First-principles data

When monoclinic O2Si in P21/c is calculated with optB86b-vdW, the calculated energy gap is 5.63 eV. Experiment gives O2Si (phase not stated) a band gap of 9.0 eV (indirect).
We ran vdW-DF3-opt2 on rhombohedral AlPSe3 in R3 (remark: doubtful: it includes the strain energy of another functional's geometry) and found that its E_f is -0.39 eV/atom.
We ran r²SCAN on a (110) slab of tetragonal Cu4Ni in I4/m (7.9 Å slab) and found that its electronic DOS in a window of about ±0.2 eV centered on the Fermi energy is 0.471 states/eV per atom.
When monoclinic In8S2Se5Te in Pm is calculated with HISS, the electron effective mass is 0.16 m_e.
We ran PBEsol+D3(BJ) on a sheet of HgNO3I in Pnma (2 layers) and found that its E_vac − E_CBM is 4.31 eV.
When a nanosheet of monoclinic NbS2Se2Sn in C2/m (2 layers thick) is calculated with r2SCAN+D3(BJ), the electronic DOS in a window of about ±0.2 eV centered on the Fermi energy is 0.438 states/eV per atom.
We ran WC on a (101) slab of tetragonal ordered Ta0.2Nb0.8Mn in P4/mmm (8.9 Å slab) and found that its electronic DOS in a window of about ±0.2 eV centered on the Fermi energy is 0.893 states/eV per atom.
When a V(P)⁰ center (site 3 of 8) in monoclinic ordered Ga0.625Al0.375P in Pm (32 atoms per supercell) is calculated with PBEsol+D3 (remark: doubtful), the total magnetization of the cell is 0.327 μB and the largest single-site spin moment (m_max) is 0.033 μB.
We ran r²SCAN on a (100) slab of tetragonal RhRuSi2Sr in I-4m2 (8.3 Å slab) and found that its electronic DOS in a window of about ±0.2 eV centered on the Fermi energy is 0.488 states/eV per atom.
When a (001) slab of beta-LiSn (4.3 Å slab) is calculated with optB88-vdW, the E_surf is 0.57 J m-2.
We ran rVV10 on trigonal Pt2S5SeTi in P3m1 and found that its elastic tensor component C33 is 34.86 GPa, its elastic tensor component C44 is 18.71 GPa and its Poisson's ratio νH in the Hill approximation is 0.242.
We ran WC on L12 CrNi3 in Pm-3m and found that its magnetization M is 0.55 μ_B/atom.
When Gd substituting for Cd in stannite Cu2CdSnS4 in I-42m (1 in 4) is calculated with r²SCAN (remark: doubtful), the total magnetization of the cell is 7.336 μB and the largest single-site spin moment (m_max) is 6.816 μB.
We ran HSE06 on tetragonal ordered BaMg0.5Cd0.5 in P4/mmm and found that its bulk modulus B is 17 GPa.
When a nanosheet of monoclinic In2Sb4Te9 in Cm (2 layers thick) is calculated with r2SCAN+D4 (remark: doubtful), the E_vac − E_CBM is 4.77 eV.
We ran PBEsol on a (010) slab of monoclinic CoLaN3 in C2/m (4.0 Å slab) and found that its E_vac − E_CBM is 2.64 eV.